## Al3Li (No. 221), random distribution of Al on the Li sublattice, 5.8 per 100 lattice sites, or 23% of the Li sites
GGA-PBEsol results
typical spacing from one lithium atom to the closest other lithium atom: 3.99 angstrom
typical nearest-neighbor distance from Li to Al: 2.82 angstrom
typical spacing from one aluminum atom to the closest other aluminum atom: 2.83 angstrom